First-principles data

- Nb5Sn3 (I4/mcm): DFT (PBE) mass per unit volume 8.631 g/cm3, mean nearest-neighbour (NN) spacing 2.827 angstrom, unit-cell edge length a 7.117 angstrom, c lattice constant 12.47 angstrom, average first-shell bond length around the Sn site 2.899 angstrom
- CrFe2O4 (Imma, #74): DFT (r2SCAN) mass per unit volume 5.172 g/cm3, mean nearest-neighbour (NN) spacing 1.948 angstrom, unit-cell edge length a 5.840 angstrom, lattice constant b 5.969 angstrom, c lattice constant 8.387 angstrom, mean distance d_avg of the 4 nearest atoms from the Fe site 1.989 angstrom
- 2H-SiC (P63mc, #186): DFT (PBEsol) mass per unit volume 3.220 g/cm3, mean nearest-neighbour (NN) spacing 1.883 angstrom, unit-cell edge length a 3.076 angstrom, c lattice constant 5.048 angstrom, d_min(Si–any atom) 1.883 angstrom; vs measured: density 3.2 g/cm³ (2H wurtzite, single crystal, X-ray density, X-ray diffraction), a = 3.076, c = 5.048 Å (wurtzite, 298 K)
- Ca2SbPS6 (Fm-3m, #225): DFT (PBE) mass per unit volume 3.155 g/cm3, mean nearest-neighbour (NN) spacing 2.530 angstrom, unit-cell edge length a 9.638 angstrom, average first-shell bond length around the S site 2.277 angstrom
- WS2 (Pnma, #62): DFT (PBEsol) mass per unit volume 7.791 g/cm3, mean nearest-neighbour (NN) spacing 2.345 angstrom, unit-cell edge length a 5.838 angstrom, lattice constant b 3.218 angstrom, c lattice constant 11.25 angstrom, d_min(W–any atom) 2.341 angstrom; vs measured: WS2 (hexagonal, P63/mmc): density 7.5 g/cm³ (298 K)
- Ba3NiP2O (P4/mmm): DFT (PBE) mass per unit volume 4.376 g/cm3, mean nearest-neighbour (NN) spacing 2.520 angstrom, unit-cell edge length a 4.479 angstrom, c lattice constant 10.38 angstrom, mean distance d_avg of the 2 nearest atoms from the Ni site 2.097 angstrom
- InGa2AlSe6 (Cm): DFT (PBEsol) mass per unit volume 5.337 g/cm3, mean nearest-neighbour (NN) spacing 2.459 angstrom, unit-cell edge length a 16.65 angstrom, lattice constant b 3.870 angstrom, c lattice constant 7.455 angstrom, cell angle beta (conventional cell) 102.0 °
- Fe (Im-3m), -0.8% biaxial strain in the (001) plane: DFT-LDA mass per unit volume 8.964 g/cm3, mean nearest-neighbour (NN) spacing 2.378 angstrom, minimum distance from Fe to its nearest neighbors 2.378 angstrom, first-shell Fe bond distance (max.) 2.378 angstrom, (001) out-of-plane strain 0.945 %; vs measured: unstrained Fe (α, bcc, Im-3m): density 7.85 g/cm³ (293 K)
- ZrS2 (Fm-3m, #225): DFT (r2SCAN) mass per unit volume 4.213 g/cm3, mean nearest-neighbour (NN) spacing 2.709 angstrom, unit-cell edge length a 6.256 angstrom, mean distance d_avg of the 4 nearest atoms from the S site 2.709 angstrom; vs measured: ZrS2 (C6 (CdI2 type), P-3m1): density 3.87 g/cm³ (298 K)
- Sn2SSe (P4/mmm): DFT (PBEsol) mass per unit volume 5.790 g/cm3, mean nearest-neighbour (NN) spacing 2.921 angstrom, unit-cell edge length a 4.136 angstrom, c lattice constant 5.842 angstrom, d_min(Sn–any atom) 2.921 angstrom
- SnGeBi4S8 (C2/m): rev-vdW-DF2 mass per unit volume 6.081 g/cm3, mean nearest-neighbour (NN) spacing 2.748 angstrom, unit-cell edge length a 25.14 angstrom, lattice constant b 4.016 angstrom, c lattice constant 6.976 angstrom, cell angle beta (conventional cell) 95.42 °
- Y2OSeTe (R3m, #160): PBE+D3(BJ) mass per unit volume 5.936 g/cm3, mean nearest-neighbour (NN) spacing 2.622 angstrom, unit-cell edge length a 3.917 angstrom, c lattice constant 25.29 angstrom, average first-shell bond length around the Y site 2.684 angstrom
- δ′-NbN: DFT (r2SCAN) mass per unit volume 8.189 g/cm3, mean nearest-neighbour (NN) spacing 2.234 angstrom, unit-cell edge length a 2.926 angstrom, c lattice constant 5.847 angstrom, mean distance d_avg of the 6 nearest atoms from the Nb site 2.234 angstrom; vs measured: a = 2.968, c = 5.549 Å (δ', anti-NiAs type, 298 K); NbN (NaCl type, Fm-3m): density 8.4 g/cm³
- ordered IrGe0.5Si0.5 (P4/mmm, #123): DFT (PBEsol) mass per unit volume 14.44 g/cm3, mean nearest-neighbour (NN) spacing 2.575 angstrom, unit-cell edge length a 2.884 angstrom, c lattice constant 6.706 angstrom, mean distance d_avg of the 14 nearest atoms from the Ir site 2.815 angstrom
- ordered Hf0.5Ti0.5RuO4 (P4mm, #99): DFT (PBEsol) mass per unit volume 8.131 g/cm3, mean nearest-neighbour (NN) spacing 2.087 angstrom, unit-cell edge length a 3.427 angstrom, c lattice constant 9.675 angstrom, mean distance d_avg of the 4 nearest atoms from the Ru site 2.082 angstrom
- A15 Nb3Pt (Pm-3n), +2% biaxial strain in the (001) plane: DFT (r2SCAN) mass per unit volume 11.08 g/cm3, mean nearest-neighbour (NN) spacing 2.671 angstrom, minimum distance from Pt to its nearest neighbors 2.877 angstrom, first-shell Pt bond distance (max.) 2.944 angstrom, (001) out-of-plane strain -1.139 %; vs measured: unstrained Nb3Pt (Pm-3n): density 11.5 g/cm³